{"formula": "MgO(100) slab with 5.7 HBr per nm² adsorbed on its originally bare surface", "case": "1.41 nm^2 surface supercell", "xc": "r2SCAN+rVV10", "remark": "a rebuilt layer, which a real surface needn't reach; from a provisional projection", "average H–O ICOHP of added H bonded to 1 O [eV]": -9.06, "mean BO(H–O) by ICOBI, added H bonded to 1 O": 0.71}
{"formula": "amorphous In-Ga-Zn-O (In:Ga:Zn = 3:1:1)", "case": "O atom (bonded to 3 In and 1 Zn; 3.46 Å from the defect) at interstitial H (charge -1; as H on metal; nearest metals Ga at 1.6 Å, Ga at 2.1 Å, Ga at 3.1 Å, In at 3.2 Å and In at 3.2 Å)", "xc": "r2SCAN", "remark": "not checked against measurements; a learned potential made the glass; usually not the lowest form at this charge; without the cell's charged background, about 0.2 eV higher per unit of positive charge; with the core hole its sign may differ", "O 1s binding energy shift in the initial-state approximation, relative to the O mean in the pristine film [eV]": -0.09, "initial-state O 1s core-level shift (CLS) from the same atom's binding energy in the pristine structure [eV]": -0.06}
{"formula": "the aqueous cleavage of the Ge-Ge bond of GeH(GeH3)(SiH3)-GeH3 (a cluster model of SiGe) by water", "case": "3 further explicit waters, in pure water, an alternative to the lowest path found, direct path with no adduct", "xc": "PBE0-D3(BJ)/SMD//B3LYP-D4", "remark": "this method missed its lab check; rough, as a constrained structure stands in for a saddle; ωB97M-V's barriers for Ge and SiGe are far above those from measured etch rates", "ΔG‡(25 °C, largest rise from reactants or any earlier minimum) [kJ mol⁻¹]": 176.8}
{"formula": "amorphous In-Ga-Zn-O (In:Ga:Zn = 5:1:3)", "case": "O atom (bonded to 3 In and 1 Zn; 3.97 Å from the defect) at interstitial H (charge -1; as H on metal; nearest metals Zn at 1.7 Å, In at 1.9 Å, In at 2.9 Å, Zn at 3.1 Å and In at 3.5 Å)", "xc": "HSE06 on r2SCAN geometries", "remark": "such values missed their lab check; a learned potential made the glass; usually not the lowest form at this charge; includes a lasting rearrangement of the glass", "C_Q (e²qQ/h) of ¹⁷O [MHz]": 2.83}